Calculated properties

optB88-vdW run on Ta-Al-Sn compound Ta2Al3Sn in Fmmm, no. 69 (remark: without LO-TO splitting) finished: top zone-centre optical mode = 344 cm⁻¹
r2SCAN run on CsSiS3 in P-1, no. 2, uniaxially strained by +1.5% along [100] (remark: without LO-TO splitting) finished: top zone-centre optical mode = 556 cm⁻¹
HSE06 run on TiTaSb in I4/mmm, +5.4% shear strain between [001] and [110] (remark: without LO-TO splitting) finished: top zone-centre optical mode = 253 cm⁻¹
PET-MAD-S 1.6 (machine-learned potential) run on lithium hafnium phosphide (Li2HfP2) in P-3m1, no. 164 (remark: without LO-TO splitting) finished: top zone-centre optical mode = 428 cm⁻¹
PET-MAD-S 1.6 (machine-learned potential) run on Li-Sc-Au-Tl compound LiScAuTl in F-43m, no. 216 (remark: without LO-TO splitting) finished: top zone-centre optical mode = 306 cm⁻¹
LDA run on magnesium telluride in R-3m, no. 166 (remark: without LO-TO splitting) finished: top zone-centre optical mode = 268 cm⁻¹
PBEsol run on Ta-W compound Ta4W in R-3m, no. 166, uniaxially strained by -3% along [11-20] (remark: without LO-TO splitting) finished: top zone-centre optical mode = 181 cm⁻¹
PBEsol run on ordered Mg0.5Zn0.5Ga2O4 in R3m, no. 160 (remark: without LO-TO splitting) finished: top zone-centre optical mode = 700 cm⁻¹
r2SCAN run on HfTi2SiC4 in P3m1, no. 156 (remark: without LO-TO splitting) finished: top zone-centre optical mode = 827 cm⁻¹
HSE06 run on RbYSTe in R3m, no. 160, at the lattice parameters of CsYSTe (remark: without LO-TO splitting) finished: top zone-centre optical mode = 231 cm⁻¹
PBEsol run on ordered Mg0.5Zn0.5O in I41/amd, no. 141 (remark: without LO-TO splitting) finished: top zone-centre optical mode = 493 cm⁻¹
PBEsol run on ordered Sc0.2Al0.8N in I-4m2, no. 119 (remark: without LO-TO splitting) finished: top zone-centre optical mode = 812 cm⁻¹
LDA run on CdCu2SiSe4 in I-42m, no. 121 (remark: without LO-TO splitting) finished: top zone-centre optical mode = 409 cm⁻¹
MACE-MPA-0 (machine-learned potential) run on Ti-W-Pt-Al compound TiW2Pt2Al3 in P4mm, no. 99 (remark: without LO-TO splitting) finished: top zone-centre optical mode = 310 cm⁻¹
SevenNet-0 (machine-learned potential) run on IrNiCu in I4mm (remark: without LO-TO splitting) finished: top zone-centre optical mode = 245 cm⁻¹
HSE06 run on barium iridium antimonide (BaIr2Sb2) in I4/mmm, no. 139 (remark: without LO-TO splitting) finished: top zone-centre optical mode = 209 cm⁻¹